Calculated properties

Formula; Space group; Functional; Result; measured
LaAlH6; R-3m; HSE06; "theoretical minimum vertical gap between the valence and conduction bands 4.04 eV; density ρ 3.72 g/cm³; energy above the convex hull of competing phases -44 meV per atom"; -
CaMg2Sb2; #164; r²SCANh; "theoretical minimum vertical gap between the valence and conduction bands 2.42 eV; theoretical band gap in the presence of spin-orbit coupling 1.41 eV; density ρ 3.89 g/cm³; energy above the convex hull of competing phases -100 meV per atom"; density = 3.95 g/cm³ (Al2CaSi2 type, direct density measurement)